Computed values

(11-22)-oriented Ga2IrO6 surface (P312) by r2SCAN -> workfunction 6.75 eV